Within transition-state theory on optB88-vdW//r2SCAN+rVV10, the reaction Ru(dmpd)* + H2 → RuH(dmpd)* + H* (with that H on an atom that held the fragment) on amorphous HfO2 surface with 6.7 OH per nm², after ligand-exchange chemisorption O-H* + Ru(dmpd)2 → O-Ru(dmpd)* + Hdmpd (A = 1.19 nm², P = 10 Pa) (remark: not checked against measurements; one patch of a glass that a learned potential made; the precursor's own reaction is doubtful) is found to have a log10 of the rate constant of the reaction from the adsorbed state in s⁻¹ (250 °C) of 4.2.

The reaction O-[C3H9Si]* + Cu(dmap)2 → O-Cu(dmap)* + [C3H9Si]dmap (Cu(dmap)2 = bis(1-dimethylamino-2-propoxo)copper) at a full inhibitor layer of (dimethylamino)trimethylsilane (bound by SiMe3(NMe2) + H* → SiC3H9* + C2H7N; 0.7 per nm²) on methyl-functionalized amorphous SiO2 (model of SiOCH) with 2.8 Si-CH3/nm² and 1.4 OH/nm² (A = 1.45 nm², P = 10 Pa) was studied in transition-state theory on rev-vdW-DF2//r2SCAN+rVV10 (remark: not checked against measurements; one patch of a glass that a learned potential made; the slab may have a lower form; with estimated vibrations), where its log10 of the rate constant of the reaction from the adsorbed state in s⁻¹ (250 °C) equals -2.1.

The reaction [C4H10Si]H* + MoO2Cl2 → [C4H10Si]MoO2Cl* + HCl at a full inhibitor layer of butylsilane (bound by SiH3(nBu) → SiC4H11* + ½ H2; 5.6 per nm²) on bare (100) face of TiN (A = 1.78 nm², P = 10 Pa) was studied in transition-state theory on optB88-vdW//r2SCAN+rVV10 (remark: not checked against measurements; from a constrained structure, not a true saddle; the reference layer relaxed to a lower form; the top may be a constrained point on the way into the layer; with estimated vibrations), where its log10 of the rate constant of the reaction from the adsorbed state in s⁻¹ (400 °C) equals -11.3.

The reaction [C4H9S]* + RuCpEt(CO)2 → Et* + [C4H9S]Ru(C5H5)(CO)2 (RuCpEt(CO)2 = dicarbonyl(cyclopentadienyl)(ethyl)ruthenium) at a full inhibitor layer of butanethiol (bound by BuSH → C4H9S* + ½ H2; 6.1 per nm²), less one molecule per cell, on clean copper (111) surface (A = 1.48 nm², P = 10 Pa) was studied in transition-state theory on rev-vdW-DF2//r2SCAN+rVV10 (remark: not checked against measurements; from a constrained structure, not a true saddle; with estimated vibrations), where its log10 of the rate constant of the reaction from the adsorbed state in s⁻¹ (250 °C) equals -30.8.

Within transition-state theory on optB88-vdW//r2SCAN+rVV10, the reaction [C9H15N2]* + Hf(NMe2)4 → NMe2* + [C9H15N2]Hf(NMe2)3* (Hf(NMe2)4 = tetrakis(dimethylamido)hafnium) at a full inhibitor layer of 1,3-diisopropylimidazol-2-ylidene (bound by IiPr → C9H15N2* + ½ H2; 1.9 per nm²) on clean ruthenium (0001) surface (A = 1.57 nm², P = 10 Pa) (remark: not checked against measurements; from a constrained structure, not a true saddle; with estimated vibrations) is found to have a log10 of the rate constant of the reaction from the adsorbed state in s⁻¹ (250 °C) of -32.3.

The reaction Hf(NMe2)4 → Hf(NMe2)3* + NMe2* (Hf(NMe2)4 = tetrakis(dimethylamido)hafnium) at a full inhibitor layer of octylphosphonic acid (bound by OctPO3H2 → PC8H18O3* + ½ H2; 5.4 per nm²) on clean tungsten (110) surface (A = 1.48 nm², P = 10 Pa) was studied in transition-state theory on optB88-vdW//r2SCAN+rVV10 (remark: not checked against measurements; a surface atom is drawn up, over an unknown barrier; from a constrained structure, not a true saddle; its electronic state is in doubt; the inhibitors move aside, over an unknown barrier; with estimated vibrations), where its log10 of the rate constant of the reaction from the adsorbed state in s⁻¹ (250 °C) equals -140.3.